TlPb2BrF4 (space group P4/mmm) | r²SCAN | heat of formation: -2.1 eV/atom
Au5In2Ga2 (space group C2/m) | r²SCAN | heat of formation: -0.2 eV/atom